Simulation summary

[HSE06] tetragonal Ir2PtNiAl2 (space group #99): electronic density of states near the Fermi level (within about 0.2 eV) = 0.365 states/eV per atom, G_VRH = 112.8 GPa, VRH Young's modulus = 293.2 GPa, elastic constant C11 = 378.2 GPa, elastic constant C12 = 158.4 GPa, elastic constant C13 = 197.8 GPa
[PBEsol] cubic TaNiCu4 (space group #216): electronic density of states near the Fermi level (within about 0.2 eV) = 0.635 states/eV per atom, G_VRH = 85.18 GPa, VRH Young's modulus = 224.0 GPa, elastic constant C11 = 313.8 GPa, elastic constant C12 = 145.7 GPa, elastic constant C44 = 85.93 GPa
[LAK] tetragonal TaCu2Al (space group #123): electronic density of states near the Fermi level (within about 0.2 eV) = 0.649 states/eV per atom, mean Fermi speed = 3.712 10⁵ m/s
[PBEsol] rhombohedral Au2In2SnSb (space group #160): electronic density of states near the Fermi level (within about 0.2 eV) = 0.336 states/eV per atom, G_VRH = 11.22 GPa, VRH Young's modulus = 32.07 GPa, elastic constant C11 = 92.35 GPa, elastic constant C12 = 64.07 GPa, elastic constant C13 = 70.14 GPa
[LDA] tetragonal Y3Au2Ga (space group #123): electronic density of states near the Fermi level (within about 0.2 eV) = 0.604 states/eV per atom
[r2SCAN] orthorhombic Sr2OsRuFe2Si4 (space group #21) (remark: not the ground state): electronic density of states near the Fermi level (within about 0.2 eV) = 0.408 states/eV per atom, spin polarization near the Fermi level = -26.20 %, highest spin magnetic moment among all atomic sites = 2.344 μB
[r2SCAN] tetragonal ZrInAl2 (space group #123): electronic density of states near the Fermi level (within about 0.2 eV) = 0.486 states/eV per atom, orientationally averaged unscreened plasma frequency = 6.492 eV, bare in-plane plasma frequency ωp,ab = 6.404 eV, ħω_p,c = 6.666 eV, ρ × λ (directional average) = 9.981 10⁻¹⁶ Ω m², resistivity–mean free path product in the basal plane = 9.993 10⁻¹⁶ Ω m²
[r2SCAN] tetragonal Ta5Pd2 (space group #139), (001) plane strained biaxially by +1.6%: electronic density of states near the Fermi level (within about 0.2 eV) = 0.837 states/eV per atom, strain energy = 7.120 meV atom⁻¹, avg. in-plane stress (+ = tension) = 3.873 GPa
[r2SCAN] orthorhombic Zr2AuCu (space group #25): electronic density of states near the Fermi level (within about 0.2 eV) = 1.039 states/eV per atom, mean Fermi speed = 2.786 10⁵ m/s, orientationally averaged unscreened plasma frequency = 4.112 eV, ρ × λ (directional average) = 10.55 10⁻¹⁶ Ω m²
[HSE06] tetragonal TiHfIr2 (space group #123), using the ScHfIr2 cell parameters: electronic density of states near the Fermi level (within about 0.2 eV) = 0.440 states/eV per atom, mean Fermi speed = 3.537 10⁵ m/s
[SOGGA] cubic MgScAgNi (space group #216): electronic density of states near the Fermi level (within about 0.2 eV) = 0.683 states/eV per atom, mean Fermi speed = 5.325 10⁵ m/s
[r2SCAN] monoclinic NaO3 (space group #4), P = 20 GPa (remark: doubtful: the cell's symmetry or starting geometry may have kept it from a lower structure): electronic density of states near the Fermi level (within about 0.2 eV) = 0.528 states/eV per atom
[r2SCAN] SrCuGa (space group P4/nmm): electronic density of states near the Fermi level (within about 0.2 eV) = 0.687 states/eV per atom, orientationally averaged unscreened plasma frequency = 4.292 eV, bare in-plane plasma frequency ωp,ab = 4.980 eV, ħω_p,c = 2.378 eV, ρ × λ (directional average) = 13.96 10⁻¹⁶ Ω m², resistivity–mean free path product in the basal plane = 10.39 10⁻¹⁶ Ω m²
[r²SCAN+SOC] tetragonal K2NbRuO6 (space group #123): electronic density of states near the Fermi level (within about 0.2 eV) = 0.231 states/eV per atom, highest spin magnetic moment among all atomic sites = 1.734 μB, maximum absolute local orbital moment = 0.028 μB
[HSE06] monoclinic PdAu4Sn (space group #12), (010) plane strained biaxially by +1.5%: electronic density of states near the Fermi level (within about 0.2 eV) = 0.264 states/eV per atom
[AM05] orthorhombic MnFeB2 (space group #38), (001) plane strained biaxially by +4.5%: electronic density of states near the Fermi level (within about 0.2 eV) = 0.572 states/eV per atom, mean Fermi speed = 2.747 10⁵ m/s, spin polarization near the Fermi level = -46.07 %, highest spin magnetic moment among all atomic sites = 1.719 μB, strain energy = 52.09 meV atom⁻¹, avg. in-plane stress (+ = tension) = 22.28 GPa